{"compound": "α-cristobalite SiO2(101) slab with 4.9 single Si–OH groups per square nanometer of surface", "system": "reaction O-H* + Ta(OEt)5 → O-Ta(OEt)4* + EtOH (first ligand exchange), A_cell = 1.63 nm²", "method": "RPBE//r2SCAN+rVV10", "remark": "r2SCAN+rVV10 missed its lab check on barriers", "activation barrier (from the adsorbed state) [eV]": 0.07, "transition-state energy (relative to the separated reactants) [eV]": 0.49, "reverse barrier (from the adsorbed products) [eV]": 0.56}
{"compound": "Ge(110), with one H on each top Ge atom", "system": "etch step (*Ge)(*GeH)GeF2 + HF(g) + HF(g) → (*Ge)GeF3 + *GeH2 + HF(g) (HF breaking the Ge-Ge chain bond, with a second HF as the proton's relay; once the site has reacted with 1 HF), 1.36 nm² cell", "method": "r2SCAN+rVV10", "remark": "this method missed its lab check on barriers", "activation barrier (from the adsorbed state) [eV]": 1.82, "transition-state energy (relative to the separated reactants) [eV]": 0.92, "reverse barrier (from the adsorbed products) [eV]": 1.13}